YSi2 [P6/mmm], As substituting for Si, 12.5% As | BEEF-vdW | density of states within about 0.4 eV of the Fermi level: 0.497 states/eV per atom
KMnCO3F [P-6c2, #188] | TM (remark: not the ground state) | largest spin moment on one atom: 4.510 μB
Nb5W4 [I4/mmm], (110) surface, 13.7 Å film | DFT-HSE06 | work function: 4.71 eV
Nb4Mn3Fe [Pmmm, #47], neutral Nb on the Mn site (site 2 of 2), periodic cell with 32 atoms | DFT-PBEsol | density of states within about 0.4 eV of the Fermi level: 0.718 states/eV per atom | spin polarisation near the Fermi level: 14.28 % | net spin moment of the cell: 1.35 μB | largest spin moment on one atom: 0.645 μB
MgTi4InN2(11-20) surface [P-6m2, #187], film thickness 6.1 Å | PBEsol+DMFT | largest lasting moment of a d shell in the paramagnet: 0.281 μB | largest instantaneous moment of a d shell: 1.594 μB | mass enhancement of the quasiparticles: 1.233
CdHgZn8S2Te8 [Cm, #8] | PET-OMAD-S (machine-learned potential) | highest zone-centre vibration of the computed cell: 299.5 cm⁻¹ | energy of mixing from HgZn4STe4 and CdZn4STe4 in the R3m structure: 0.037 meV/atom
CeNiSb2 [P4/nmm], (100) surface, 13.0 Å film | DFT-r2SCAN | work function: 3.97 eV
ScNiP(100) surface [Pnma, #62], film thickness 9.4 Å | DFT-r2SCAN | mean distance to the nearest neighbour: 2.362 Å | distance between the film's outermost nuclei: 8.919 Å | shortest distance between two atoms: 2.181 Å